Calculated properties

Ni(PF₃)₄ adsorbate on the NiAl(110) slab with mixed Al–Ni termination and a pre-existing adlayer of 4.9 C₂H₅ units per nm², supercell area of 1.64 nm²
functional: optB88-vdW//rev-vdW-DF2
remark: the same calculation in rev-vdW-DF2 missed its lab check on clean surfaces
adsorption energy (negative if bound): -0.72 eV
change in adsorption energy from the clean surface (positive if weaker): -0.08 eV

V adatom on a free-standing h-BN monolayer with a 21.8° 5-7 grain boundary with N-N bonds, adsorbed from above
functional: r2SCAN+rVV10
remark: this method missed its lab check
height above the sheet's mid-plane: 2.28 Å

surface decomposition of HN(CH₃)₂* to N(CH₃)₂* + H* on the Al termination of Ni₂Al₃(101̄1)
functional: harmonic transition-state theory on optB88-vdW//rev-vdW-DF2
remark: the same calculation in rev-vdW-DF2 missed its lab check on barriers
log10 of the forward rate constant in s⁻¹ (200 °C): 7.6
log10 of the forward rate constant in s⁻¹ (300 °C): 8.7
log10 of the forward rate constant in s⁻¹ (400 °C): 9.4
log10 of the backward rate constant in s⁻¹ (300 °C, per site at unit coverages): 1.2
log10 of the reaction probability per collision from the gas (300 °C): 0.0

OsAl (space group Pm3̄m, cubic), V_Os–P complex, P coordinated by 7 Os and 4 Al, one Al displaced from its lattice site onto the Os sublattice
functional: r²SCAN
vibrational energy ħω of P in the fixed host (lowest of three modes): 32 meV
vibrational energy ħω of P in the fixed host (middle of three modes): 32 meV
vibrational energy ħω of P in the fixed host (highest of three modes): 39 meV